Simulation summary

| formula | case | functional | remark | energy from the valence band maximum to the vacuum level (average of both surfaces) [eV] | electron affinity referenced to the mean vacuum level of the two surfaces [eV] | calculated energy gap (counting any surface states) [eV] |
|---|---|---|---|---|---|---|
| a free-standing (110) film of 8 cation layers cut from polar orthorhombic (Pca21) Hf0.5Zr0.5O2 | polar axis c, Hf and Zr in alternate planes, with 1 HF taken up on each face per 37 Å² cell | HSE06 on r²SCAN+rVV10 geometries | not checked against measurements; sensitive to the arrangement of H; the k-mesh can miss a band edge | 8.23 | 2.59 | 5.6 |
| vacuum-separated HfO2 (112) slab containing 8 cation planes and constructed from the tetragonal structure (space group P42/nmc) | uncapped and unpassivated, modeled in a 2×1 cell, hkl referred to a 3.6 × 3.6 × 5.2 Å unit cell | one-shot HSE06 on r²SCAN+rVV10 orbitals and geometries | not checked against measurements; it may have no barrier to the lower form; only metastable; the k-mesh can miss a band edge | 7.17 | 1.74 | 5.4 |